Crystal, Case, Theory, Remark, Result
vacuum-separated ZrO2 (001) slab containing 5 cation planes and constructed from the non-centrosymmetric orthorhombic structure (space group Pca2_1), "bulk polarization along c, pristine surfaces, named by the polarization of the unrelaxed slab", r2SCAN on r2SCAN+rVV10 geometries, "not checked against measurements; the film left that phase as it relaxed, and what it became depends on the search", "excess energy per surface area (mean of both faces, relative to the crystal) 1.804 J/m²; energy relative to the bulk monoclinic (P21/c) phase 651.0 meV per cation; vacuum level at the polarization's positive face minus that at its negative face -0.24 eV"
acetic acid adsorbed on α-cristobalite SiO2(101) with 2.4 OSiMe3 and 2.4 OH per nm², "coverage 0.61 per nm², intact", ωB97M-V//r2SCAN+rVV10, "not checked against measurements; distant slab atoms move, so it may depend on the cell's size; one of several forms of this termination; at best metastable, as a reacted form is lower in r2SCAN+rVV10", adsorption energy (negative if bound) -0.83 eV
"reaction of HF2⁻ with the cyclic SiF2O(SiH2O)2 cluster in water (strained SiO2 model, breaking the Si–O bond of SiF2-O)", "3 additional H2O treated explicitly, etchant at 1 mol dm⁻³, associative route as a second alternative to the lowest found", LC-ωPBE-D3(BJ)/SMD//B3LYP-D4, this method missed its lab check, Gibbs energy barrier at 25 °C (largest rise from the reactants or any minimum reached first) 25.8 kJ/mol
low-density amorphous structure of InGaZnO4 at 5.53 grams per cubic centimetre, "O atom (of a hydroxyl; neighbours In at 2.19 Å (which has 5 O), In at 2.30 Å (6 O); H at 0.970 Å; 0.97 Å from the defect) at interstitial H (charge -1; as a hydroxyl; nearest metals In at 2.5 Å, In at 2.7 Å, Ga at 2.9 Å, In at 3.0 Å and Ga at 3.0 Å)", r²SCAN, "not checked against measurements; a learned potential made the glass; it may ionize in a larger cell; metals trap two of the electrons, and in HSE06 such forms are almost never as stable as charge +1; without the cell's charged background, about 0.2 eV higher per unit of positive charge; with the core hole its sign may differ", initial-state O 1s binding-energy shift (relative to its element's mean in the defect-free film) -0.03 eV; initial-state O 1s binding-energy shift (relative to the same atom without the defect) 0.55 eV
TaCl2⁺ + NH2 + 2e⁻ channel in electron ionization of gas-phase TaCl2(NH2), -, B2GP-PLYP-D3(BJ)//ωB97X-D3(BJ), not checked against measurements; a ground state's spin is unsure, thermochemical threshold energy at 0 K 12.19 eV
"Hf(OMe)4 adsorbed on TiN(111), with a full layer of NH in the places of the next N", "coverage 1.08 per nm², intact", rev-vdW-DF2, an idealized termination, shortest bond from adsorbate Hf to surface N 2.41 Å
the reaction RhH(CO)4(g) + 9/4 O2(g) → Rh(s) + 4 CO2(g) + 1/2 H2O(g), -, r2SCAN+rVV10//rev-vdW-DF2, "this method missed its lab check, putting depositions too far uphill", electronic reaction energy -11.71 eV; reaction free energy with each gas at 1 bar (200 °C) -11.84 eV; reaction free energy with each gas at 1 bar (300 °C) -11.90 eV; reaction free energy with each gas at 1 bar (400 °C) -11.96 eV
"Si dangling bond backed by two Si and one O near the SiO2/Si0.75Ge0.25(001) interface, with the Si0.75Ge0.25 strained to Si", "0.7 Å into the Si0.75Ge0.25 from interface 2, total charge 0, reaction: Si• + H2 → Si-H + H", r2SCAN+rVV10, "one path at one site in one model; the released atom ends up bonded, not free; the same calculation in HSE06 missed its lab check", energy of the initial state relative to the neutral dangling bond alone and H2 in the gas 0.42 eV; energy of the transition state relative to the neutral dangling bond alone and H2 in the gas 0.85 eV; energy of the final state relative to the neutral dangling bond alone and H2 in the gas 0.38 eV; reaction energy from separated reactants to separated products 1.27 eV
gas-phase reaction AsH2(NHtBu) → AsH + tBuNH2, -, PBE0-D3(BJ), -, magnitude of the transition state's imaginary frequency 1513 cm-1; As-H distance in the transition state (breaking bond) 1.655 Å; As-N distance in the transition state (breaking bond) 2.021 Å; N-H distance in the transition state (forming bond) 1.367 Å
amorphous In-Ga-Zn-O (In:Ga:Zn = 1:4:1), "Ga atom (bonded to 4 O; 3.92 Å from the defect) at an O vacancy holding two H (charge +2; as one H on metal and a hydroxyl; the missing O was bonded to 1 In and 2 Ga; nearest metals Ga at 1.6 Å, Ga at 2.0 Å, In at 2.6 Å, Ga at 3.2 Å and Ga at 3.3 Å)", LAK on r2SCAN geometries, such values missed their lab check; a learned potential made the glass, quadrupole coupling C_Q of ⁷¹Ga 11.2 MHz
gas-phase dissociative electron attachment e⁻ + SnMe3(OH) → SnMe3⁻ + OH, -, CCSD(T)//ωB97X-D3(BJ), not checked against measurements, thermochemical threshold energy at 0 K 2.53 eV
"Pca2₁ Hf0.5Zr0.5O2 with 6.25% La on cation sites, compensated by vacancies on 1.56% of O sites", "ε = +1% (biaxial), (111) film, Hf15Zr15La2O63 SQS supercell, uniform P reversal, oxygen moving across the cation planes via a Pbcm structure", r2SCAN+rVV10, not checked against measurements, "switching barrier 141.4 meV per formula unit; energy of the reversed state relative to the start, with the dopants left in place 2.8 meV per formula unit; spontaneous polarization (half the charge switched along c) 66.8 μC/cm²; spontaneous polarization (normal to the film) 38.4 μC/cm²"